monoclinic NiSe4S2F2 in Cm; N12-SX (remark: doubtful: it includes the strain energy of another functional's geometry); mixing enthalpy with respect to P-1 NiS6F2 and P-1 NiSe6F2: 21.81 meV atom⁻¹